First-principles data

Crystal, Space group, Case, Method, Remark, Result
clean TiN(100), -, "reaction SiMe2Cl2 → SiMe2Cl* + Cl* (SiMe2Cl2 = dichlorodimethylsilane), lateral cell area: 1.16 nm²", RPBE//r²SCAN+rVV10, not checked against measurements, reaction energy (from the separated reactants to the adsorbed products) -0.01 eV
orthorhombic platinum silicide, "Pnma, No. 62", "structure optimized with r2SCAN, axes chosen so that c > a > b", r²SCAN + Boltzmann transport with a constant mean free path, not checked against measurements; the lattice has imaginary phonons at 295 K in one or more functionals, "transverse orbital magnetoresistance Δρ/ρ (averaged over three axes, with field times mean free path at 100 T nm) 1.4 %; transverse orbital magnetoresistance Δρ/ρ (averaged over three axes, with field times mean free path at 1000 T nm) 33 %; longitudinal orbital magnetoresistance Δρ/ρ (averaged over three axes, with field times mean free path at 100 T nm) 0.48 %; longitudinal orbital magnetoresistance Δρ/ρ (averaged over three axes, with field times mean free path at 1000 T nm) 9.9 %"
"aqueous conversion of [Ti(C5H8NO2)(OH)3(H2O)] (distorted octahedral, singlet, ligand bound by 1 amine N and 1 carboxyl O) to [Ti(C5H9NO2)(OH)4] (trigonal bipyramidal, singlet, ligand bound by 1 carboxyl O, protonated at amine N)", -, "balanced by liquid water; ligand, in any protonation state: L-prolinate", PBE0-D3(BJ)/SMD//B3LYP-D4 with no outer waters, not checked against measurements, standard Gibbs energy change at 25 °C 16.6 kJ/mol
rhombohedral LAO, -, "lanthanum–oxygen divacancy, lowest-energy configuration for each charge state", DFT-HSE06, "rough, as the host's stress is far from linear; depends on the cell's size; not checked against measurements", "lowest principal value of the elastic dipole (positive if it expands the crystal) (charge +1, Fermi level at the valence band top) -8.0 eV; middle principal value of the elastic dipole (positive if it expands the crystal) (charge +1, Fermi level at the valence band top) 3.1 eV; highest principal value of the elastic dipole (positive if it expands the crystal) (charge +1, Fermi level at the valence band top) 15.9 eV"
polar Pca2₁ phase of Hf0.5Zr0.5O2 with 6.25 cat.% Sc and compensating vacancies on 1.56% of O sites, -, "uniform switching with polar-spacer interchange, (111) film, ε_biax = +3%, one quasirandom Hf15Zr15Sc2O63 cell", HSE06 on r²SCAN+rVV10 geometries, "not checked against measurements; the band's highest image may be no saddle; may be too low, as this method's own top may lie elsewhere", switching barrier 15.2 meV per formula unit
"wurtzite GaN alloyed with Mg and Si at 16.7% and 16.7% of the cation sites, respectively", -, "(0001) growth plane, +2% biaxial strain, disorder represented by a single quasi-random Ga32Mg8Si8N48 supercell", DFT-PBEsol, not checked against measurements, static permittivity perpendicular to c (at fixed strain) 10.86; static permittivity along c (at fixed strain) 11.45
gas-phase reaction CH3CH2SH + cyclo[OSiH2OSiH2OSiH2] → CH3CH2SSiH2OSiH2OSiH2OH, -, second reactant: a molecular model of a siloxane ring of three Si; surface modeled: silica, ωB97X-D3(BJ), -, Hirshfeld charge on the Si at the reaction site in the product 0.39 e
"one sodium atom on a free-standing, defect-free graphene sheet", -, activated state for permeation through the membrane, r²SCAN+rVV10, -, distance from the sheet's mid-plane 0.10 Å; Bader charge of Na 0.81 e; Hirshfeld moment of Na 0.05 μB; net spin moment 1 μB; shortest Na-C distance 2.09 Å; deformation energy of the sheet 13.73 eV
polar Pca2₁ phase of HfO2 with 6.25 cat.% La and compensating vacancies on 1.56% of O sites, -, "(111) growth plane, -2% biaxial strain, disorder represented by a single quasi-random Hf30La2O63 supercell", r²SCAN+rVV10, not checked against measurements, lattice constant a 5.216 Å; lattice constant b 5.009 Å; lattice constant c 5.068 Å
macedonite (PTO), -, substitutional arsenic impurity at the titanium site, DFT-HSE06, the host's gap is unsure; this method missed its lab check, transition level above valence band (+1/-1) 1.86 eV; transition level below conduction band (+1/-1) 1.29 eV
[Mn(H3SiO4)(H2O)5]+ in water, -, "octahedral, sextet, ligand bound by 1 O, protonated at O ×3; ligand, in any protonation state: silicate", ωB97M-V/SMD//B3LYP-D4 with no outer waters, -, Wiberg bond order from Mn to the ligand's O 0.26; Wiberg bond order from Mn to water 0.14
the aqueous reaction CH3C(O)OOH + GeHF2(SiH3) → CH3COOH + GeHF2(OSiH3), -, "undissociated molecules at 1 mol/L in pure water, no explicit solvent", LC-ωPBE-D3(BJ)/SMD//B3LYP-D4, checked against only a few measurements, Gibbs energy of reaction at 25 °C -441.3 kJ/mol
a-InGaZnO (In:Ga:Zn = 2:1:3), -, "In atom (neighbours O at 2.07, 2.10, 2.20, 2.26 and 2.31 Å; nearest metal Zn at 3.18 Å; 5.22 Å from the defect) at an O vacancy (charge +1; the missing O was bonded to 1 Ga and 3 Zn; nearest metals Ga at 1.8 Å, Zn at 1.9 Å, Zn at 2.4 Å, Zn at 2.4 Å and Zn at 3.3 Å)", DFT-r2SCAN, a learned potential made the glass; it may ionize in a larger cell; this form is never the stable one in HSE06, net s spin on the atom (in its PAW sphere) 0.002 electrons; net p spin on the atom (in its PAW sphere) 0.001 electrons; net d spin on the atom (in its PAW sphere) 0.000 electrons
NiAl (nickel monoaluminide), "Pm-3m, No. 221", F_i migration, PBEsol + harmonic transition-state theory on rescaled r²SCAN geometries and vibrations, "not checked against measurements; most of the impurity would be trapped at vacancies, so a measured diffusivity would be lower", log10 of the diffusivity in m²/s (100 °C) -10.2; log10 of the diffusivity in m²/s (400 °C) -8.8; log10 of the diffusivity in m²/s (800 °C) -8.2; activation energy of diffusion (Arrhenius slope at 400 °C) 0.22 eV; log10 of the diffusion prefactor D0 in m²/s (400 °C) -7.1
gas-phase dissociative ionization e⁻ + AlMe2(NCO) → AlMe2⁺ + NCO + 2 e⁻, -, -, r²SCAN-D4//ωB97X-D3(BJ), not checked against measurements, thermochemical threshold energy at 0 K 11.54 eV
NiSi (nickel monosilicide), "Pnma, No. 62", "free-standing (100) slab, 0.77 nm thick,, 12-atomic-layer slab, both surfaces Si-terminated, unrelaxed spacing of 0.87 Å to the subsurface Ni layer, ordered N adlayer (5.4 atoms/nm²) on the top surface, T = 300 K, transport along [001]", RPBE on rescaled r²SCAN geometries, not checked against measurements; partly reconstructed from the ideal cut, ballistic conductance per width 2.48 G₀/nm; ballistic conductance per cross-sectional area 0.246 ×10¹⁵ S/m²; ratio to the bulk's ballistic conductance per area 0.503; ratio to the bulk's conductivity (at the same constant relaxation time) 0.236; ratio to the clean film's ballistic conductance (along the same crystal direction) 0.641
gaseous Ag(MeCp)⁺, -, "doublet, rearranged, cation of: (methylcyclopentadienyl)silver", ωB97X-D3(BJ), -, zero-point energy 2.983 eV
"wurtzite ZnO with Mg on 25% of the cation sites, with the dopants filling whole columns along c", -, "stress-free, Zn36Mg12O48 cell", DFT-PBEsol, not checked against measurements, electromechanical coupling kt² 9.6 %
(EtCp)Ir(CO)2/CH3CH2I/H2 three-step thermal ALD process for Ir on Ir(111), -, "doses: 10 Pa for 2 s then 100 Pa for 10 s then 100 Pa for 10 s, with 5 s purges", a mean-field microkinetic model on r²SCAN+rVV10//rev-vdW-DF2 (worse than guessing on published processes), "this model missed its lab check; the precursor already loosens a ligand as it lands; the model has no sink for the precursor's carbon, so any that stays limits growth; near this end, growth that counts as self-limited may still rise with the dose", lowest temperature of the ALD window (scanned from 50 to 400 °C) 325 °C
O vacancy with added H near the amorphous SiO2/amorphous InGaZnO4 interface (model 2), -, distance from interface 1 into the amorphous InGaZnO4: 1.2 Å, DFT-HSE06, one site in one model; the defect moves or rebonds away from this site; a nearby site is lower; a lower structure may be missing; the passivant doesn't stay bonded at the defect; an unsure charge correction; its depth differs with its charge; not checked against measurements, binding energy (positive if bound) relative to a free H atom (Fermi level at the VBM of amorphous InGaZnO4) 6.07 eV; binding energy (positive if bound) relative to a free H atom (Fermi level at mid-gap of amorphous InGaZnO4) 4.76 eV; binding energy (positive if bound) relative to a free H atom (Fermi level at the CBM of amorphous InGaZnO4) 3.45 eV
gas-phase CF2BrI fragmenting into CFBrI and atomic fluorine, -, -, B2GP-PLYP-D3(BJ)//ωB97X-D3(BJ), not checked against measurements, bond dissociation energy at 0 K 4.67 eV
gas-phase dissociative ionization e⁻ + MoCl3(NEt2) → MoCl2(NEt2)⁺ (rearranged) + Cl + 2 e⁻, -, -, r²SCAN-D4//ωB97X-D3(BJ), not checked against measurements, thermochemical threshold energy at 0 K 10.94 eV
GaN (gallium nitride), -, "substitutional silicon impurity at the nitrogen site, spin state with total moment 0 μB for defect charge +3 and 1 μB for defect charge +2", DD-r²SCAN, "it has rearranged away from the named sites; one charge is never the lowest (negative U); the same atoms are lower as another defect; such barriers missed their lab check, and real ones can be far lower", classical capture barrier from the configuration-coordinate curves (electron capture at charge +3) 0.83 eV; Marcus capture barrier (electron capture at charge +3) 0.77 eV; classical capture barrier from the configuration-coordinate curves (hole capture at charge +2) 0.45 eV; Marcus capture barrier (hole capture at charge +2) 0.37 eV
aqueous reaction H2O + [GeF6]²⁻ → HF + [GeF5(OH)]²⁻, -, "non-ionized species at 1 mol·L⁻¹ in pure water, solvent not modeled explicitly", ωB97M-V/SMD//B3LYP-D4, checked against only a few measurements; the continuum hydrates HF too weakly; continuum solvation is poor at so high a charge, Gibbs energy of reaction at 25 °C 54.4 kJ/mol; electronic energy of reaction 63.3 kJ/mol